First-principles data

[PBEsol on r2SCAN+rVV10 geometries] slab model of the tetragonal HfO2 (001) surface (P42/nmc, free-standing, 6 cation layers), uncapped and unpassivated, modeled in a 2×1 cell, hkl referred to a 3.6 × 3.6 × 5.2 Å unit cell (remark: not checked against measurements): polymorph energy of the bulk from which the slab was cut, measured from the monoclinic (P21/c) bulk = 134.8 meV per cation